Simulation summary

formula, space group, system, theory, remark, result
tantalum hemicarbide, P-3m1, Fe substitutional on C (Fe_C), r²SCAN, not checked against measurements, solution energy (against bulk Fe and diamond) 7.10 eV
C_O defect near the interface between amorphous Al2O3 and the amorphous InGa3Zn2O8 beneath it, -, 1.0 Å into the amorphous InGa3Zn2O8 from interface 1, r²SCAN, one site in one model; shallow levels aren't counted; includes a wider rearrangement of the stack, stable charge across the gap of amorphous InGa3Zn2O8 6 e
osmium, P63/mmc, substitutional Pt solute on the Os site at the (0001) deformation fault (I2), r²SCAN, this method missed its lab check; the reference site may not be converged, change in the fault energy per 1% of sites (estimated for a dilute random solution) -23.5 mJ/m²
an O vacancy with added H near the interface of amorphous Al2O3 on β-Ga2O3(-201), -, 3.1 Å into the amorphous Al2O3 from interface 1, HISS, one site in one model; a lower structure may be missing; the passivant doesn't stay bonded at the defect; includes a wider rearrangement of the stack; its depth differs with its charge; not checked against measurements, binding energy (positive if bound) relative to a free H atom (Fermi level at the VBM of β-Ga2O3) 5.97 eV; binding energy (positive if bound) relative to a free H atom (Fermi level at mid-gap of β-Ga2O3) 3.29 eV
bare ZrN(100) surface, -, "ordered monolayer of the carboxylic acid C19H38O2 (R-COOH → RCOO* + ½ H2, R = octadecyl), 3.18 molecules per nm², 1 per cell", optB88-vdW on rev-vdW-DF2 geometries, not checked against measurements; noisy by about 0.05 eV, work function of the uncoated surface 2.70 eV
V_O–H complex near the HfO2/GaN(0001) interface, -, "0.8 Å into the amorphous HfO2 from interface 1, the Ga face, (0001), of GaN against HfO2", HSE, one site in one model; the passivant doesn't stay bonded at the defect, "net spin moment (charge state +2) 1 μB; length of the H atom's shortest bond, to O (charge state +2) 0.968 Å; intrinsic atomic orbital (IAO) charge of the H atom (charge state +2) 0.40 e; largest Hirshfeld spin of one atom, on Ga (charge state +2) 0.37 μB"
"hydroxylated α-cristobalite SiO2(101) (single silanols, 4.9 OH/nm²)", -, "band of the antisymmetric C-H stretch of CH2 bonded to two C (mixed with the C-H stretch of CH bonded to two C and Ir; 3 modes per cell) at the reacting site after the step O-H* + Ir(EtCp)(cod) → O-Ir(cod)* + EtCpH (cod = 1,5-cyclooctadiene), 1.6 nm² cell", GGA-PBEsol, "not checked against measurements; another conformer than in r2SCAN+rVV10; the product may have lower forms; rough, from few k-points", "infrared intensity (per cell, summed over both in-plane directions) 76 km/mol"
a bilayer of GaSe-type GaInS2 (S-Ga-In-S from the bottom) on SnSe2 in AbC AccA stacking, -, "sites lettered from the bottom, anions in capitals, strained to a common lattice", rev-vdW-DF2, not checked against measurements; sensitive to the choice of valence shells, interlayer spacing between the facing atomic planes 3.106 Å
gaseous GeH2Cl, -, name: chlorogermyl radical, binary-encounter-Bethe (BEB) theory on G0W0 levels//ωB97X-D3(BJ), not checked against measurements, electron energy at the peak of the ionization cross section 60 eV
α-alumina, R-3c, "Cu–C defect pair (Cu_i–C_O), charge +1, spin 1, about C1 symmetry, nucleus: Al with 5 O at 1.83 to 2.03 Å and 1 C at 2.11 Å, 2.11 Å from the atom with the most spin", DD-PBE0 on HSE06 geometries, -, quadrupole coupling eQVzz/h of ²⁷Al -4.33 MHz; net spin on the atom (in its Voronoi cell) 0.061 electrons
ferroelectric lithium niobate, R3c, "Ba substitutional on Li (Ba_Li), with the pure elements as reservoirs", rev-vdW-DF2 with HSE06 band edges, not converged with the cell's size; not checked against measurements, formation energy with Fermi level in mid gap -0.33 eV; most stable charge with Fermi level in mid gap 1 e
monolayer In2S2Se in the α-In2Se3 structure with atomic sequence S–In–Se–In–S from bottom to top, -, "relaxed from a polar start, fourfold metal below and sixfold above", r²SCAN, not checked against measurements; another form is lower than the polar one, lattice constant 3.932 Å; thickness between its outer atomic planes 6.53 Å; height of the middle anion above the metals' mean 0.389 Å; out-of-plane 2D polarization (positive upward) -12.92 pC/m; electrostatic potential step (vacuum above minus below) -1.459 V
initially bare (100) surface of NbN after replacing 10.3 N per nm² with 3 F each, -, 0.78 nm² cell, r2SCAN+rVV10, "a rebuilt layer, which a real surface needn't reach; the slab may be too thin", mean Bader charge (added F bonded to 2 Nb) -0.69 e; mean F-Nb bond length (added F bonded to 2 Nb) 2.077 Å
a-In–Ga–Zn–O with cation ratio In:Ga:Zn = 2:3:1, -, "Ga atom (bonded to 5 O; to 4 O without the defect; 3.64 Å from the defect) at an O vacancy holding one H (charge +1; as H on metal; the missing O was bonded to 2 In, 1 Ga and 1 Zn; nearest metals Ga at 2.1 Å, In at 2.2 Å, Zn at 2.3 Å, In at 2.9 Å and Ga at 3.5 Å)", r²SCAN, "such values missed their lab check; a learned potential made the glass; the sign means little, as η is near 1", quadrupole coupling C_Q of ⁷¹Ga 10.3 MHz; field-gradient asymmetry η 0.96
SiHCl3* → SiHCl2* + Cl* on the Si-terminated CoSi2(111) surface with 1.3 iPr-amd/nm² preadsorbed, -, "1.49 nm² cell, iPr-amd: N,N'-diisopropylacetamidinate", r2SCAN+rVV10//rev-vdW-DF2, the same calculation in rev-vdW-DF2 missed its lab check on clean surfaces' barriers, activation barrier from the adsorbed reactant 0.97 eV; reverse activation barrier from the separately adsorbed products 2.24 eV; energy of the transition state relative to the gas-phase reactant 0.55 eV
"aminated monoclinic HfO2(001) (bridging NH2: 3.8 nm⁻², bridging OH: 3.8 nm⁻²)", -, "surface Hf atom (bonded to 6 O, and to F of the adsorbate; 1.6 Å below the adsorbate-free surface's top heavy atom) beside reacted WF6 (split into F5H2NW (with NH2 from the slab, on Hf and O) and F (on Hf)), coverage 0.95 per nm²", r2SCAN ΔSCF on r2SCAN+rVV10 geometries, "its lab check passed, but had no case like this; the surface is metastable, as it has a lower form; other products may be lower; less sure for a transition metal in a compound", core-level Hf 4f7/2 binding-energy shift (relative to the substrate's own line) 0.44 eV; initial-state part of the Hf 4f7/2 shift (relative to the substrate's own line) 0.29 eV; final-state (screening) part of the Hf 4f7/2 shift (relative to the substrate's own line) 0.15 eV
YAl3N4, Cm, "Pt on Al's site, an ordered alloy, on the 2a site with 4 N neighbours at a mean 1.95 Å", r2SCAN with HSE06 band edges, "spin-orbit coupling matters here, and is left out; less sure for a partly filled d or f shell; an unsure finite-size correction; the host's gap may be too narrow", transition level above valence band (+3/+2) 0.65 eV; transition level below conduction band (+3/+2) 3.06 eV
"initially bare cubic TaN(100), then modified (N replaced by 3 Cl: 1.3 per nm²)", -, "recoil ejection of Cl from the surface, kick along the outward normal to the Cl atom, which has 1 Cl-Ta bond to the surface and is outermost, 0.77 nm² cell at 0 K", r2SCAN molecular dynamics, "not checked against measurements; the fragment may still share charge with the slab where its flight was stopped; r2SCAN probably overstates the slab's magnetism; from the kinematics of one elastic head-on hit from behind, so not a sputtering threshold", minimum He ion energy to give the threshold recoil 12.4 eV; minimum Ne ion energy to give the threshold recoil 4.88 eV; minimum Ar ion energy to give the threshold recoil 4.53 eV; minimum Kr ion energy to give the threshold recoil 5.40 eV; minimum Xe ion energy to give the threshold recoil 6.74 eV; minimum electron energy to give the threshold recoil 68.3 keV
"Hf0.5Zr0.5O2:(La,Mo) in the polar Pca2₁ phase, on 12.5% and 6.25% of cation sites respectively", -, "stress-free, one quasi-random Hf13Zr13La4Mo2O64 cell, single domain, axis 1 the long one and 3 along the polarization as counted from fluorite", DFT-LDA, not checked against measurements, elastic constant C11 298 GPa; elastic constant C22 330 GPa; elastic constant C33 347 GPa; elastic constant C23 137 GPa; elastic constant C13 117 GPa; elastic constant C12 122 GPa
germanium, -, "Cr interstitial defect (Cr_i), at the measured lattice, charge +1, spin 5/2, about Td symmetry, nucleus: Ge with 4 Ge at 2.43 to 2.44 Å, 5.01 Å from the atom with the most spin, mean of 4 alike", HSE, the isotropic part lacks core polarization, isotropic ⁷³Ge hyperfine coupling a -2.30 MHz; axial ⁷³Ge hyperfine coupling b (A∥ = a + 2b) -0.01 MHz
"single titanium adatom at an A-type step, with its square microfacet, on Mg(0001)", -, -, r2SCAN+rVV10, "the adatom is metastable, as it's lower once it enters or rearranges the surface", distance to the nearest Mg atom (at the step's foot) 2.94 Å; magnitude of its Hirshfeld spin moment (at the step's foot) 2.42 μB
a-InGaO (In:Ga = 1:2), -, "Ga atom (bonded to 4 O; 3.66 Å from the defect) at an O vacancy holding one H (charge -1; as H on metal; the missing O was bonded to 1 In and 2 Ga; nearest metals Ga at 1.7 Å, Ga at 1.9 Å, In at 2.2 Å, In at 3.2 Å and Ga at 3.5 Å)", r²SCAN, "not checked against measurements; a learned potential made the glass; the structure isn't a minimum in HSE06; metals trap two of the electrons, and in HSE06 such forms are almost never as stable as charge +1; without the cell's charged background, about 0.2 eV higher per unit of positive charge; with the core hole its sign may differ", initial-state Ga 1s binding-energy shift (relative to its element's mean in the defect-free film) 0.36 eV; initial-state Ga 1s binding-energy shift (relative to the same atom without the defect) 0.10 eV
a-In–Ga–Zn–O with cation ratio In:Ga:Zn = 1:2:1, -, "In atom (bonded to 6 O; to 5 O without the defect; 3.78 Å from the defect) at interstitial H (charge -1; as H on metal; nearest metals Zn at 1.6 Å, Ga at 1.8 Å, Ga at 2.6 Å, Ga at 3.2 Å and In at 3.2 Å)", HSE06 on r2SCAN geometries, "such values missed their lab check, which had only other elements; a learned potential made the glass; usually not the lowest form at this charge; includes a lasting rearrangement of the glass; the sign means little, as η is near 1", quadrupole coupling C_Q of ¹¹⁵In -259 MHz
a-GaZnO (Ga:Zn = 2:1), -, "O atom (bonded to 2 Ga and 1 Zn at 1.83 to 1.89 Å), defect-free, quenched sample 5", LAK on r2SCAN geometries, such values missed their lab check; a learned potential made the glass, quadrupole coupling C_Q of ¹⁷O 5.56 MHz